DFT results

1. tetragonal CaAg₂SiTe₄ (I-42m, #121): HSE06 hybrid DFT clamped-ion dielectric permittivity ε(∞) 6.91, refr. index 2.63, optical birefringence 0.001, optical reflectivity at photon energies below E_g 0.202, electronic part of the polarisability (α_el) 40.9 Å³ per formula unit
2. orthorhombic CsSCN (Pnma, #62): HSE06 hybrid DFT clamped-ion dielectric permittivity ε(∞) 2.75, refr. index 1.66, optical birefringence 0.152, optical reflectivity at photon energies below E_g 0.061, electronic part of the polarisability (α_el) 8.94 Å³ per formula unit
3. tetragonal manganese gallium aluminum selenide (MnGaAlSe₄) (I-4, #82): HSE06 hybrid DFT clamped-ion dielectric permittivity ε(∞) 5.75, refr. index 2.40, optical birefringence 0.027, optical reflectivity at photon energies below E_g 0.169, electronic part of the polarisability (α_el) 25.3 Å³ per formula unit
4. trigonal AgMoTeO₆ (P-31c, #163): HSE06 hybrid DFT clamped-ion dielectric permittivity ε(∞) 5.09, refr. index 2.26, optical birefringence 0.492, optical reflectivity at photon energies below E_g 0.149, electronic part of the polarisability (α_el) 16.7 Å³ per formula unit
5. rhombohedral BaGeF₆ (R-3m, #166): HSE06 hybrid DFT clamped-ion dielectric permittivity ε(∞) 2.20, refr. index 1.48, optical birefringence 0.024, optical reflectivity at photon energies below E_g 0.038, electronic part of the polarisability (α_el) 7.53 Å³ per formula unit
6. orthorhombic SiS₂ (Ibam, #72): HSE06 hybrid DFT clamped-ion dielectric permittivity ε(∞) 3.85, refr. index 1.96, optical birefringence 0.350, optical reflectivity at photon energies below E_g 0.105, electronic part of the polarisability (α_el) 8.48 Å³ per formula unit
7. monoclinic K₃GeSe₃ (C2/m, #12): r2SCAN and r2SCAN+rVV10 clamped-ion dielectric permittivity ε(∞) 4.11, lattice contribution to the permittivity ε_latt 3.78, refr. index 2.03, optical birefringence 0.032, optical reflectivity at photon energies below E_g 0.115, electronic part of the polarisability (α_el) 26.2 Å³ per formula unit
8. tetragonal AgIn₂PSe₂ (I-4m2, #119): HSE06 hybrid DFT clamped-ion dielectric permittivity ε(∞) 7.79, refr. index 2.79, optical birefringence 0.017, optical reflectivity at photon energies below E_g 0.223, electronic part of the polarisability (α_el) 26.7 Å³ per formula unit